{"compound": "formation of [Al(H₂PO₂)(H₂O)₅]²⁺ from [Al(H₂O)₆]³⁺ and H₂PO₂⁻ in aqueous solution with release of H₂O", "system": "ligand, in any protonation state: hypophosphite", "method": "ωB97M-V/C-PCM//B3LYP-D4 with no outer waters", "remark": "the same calculation in ωB97M-V/SMD missed its lab check", "log₁₀ K_bind (25 °C)": 21.3}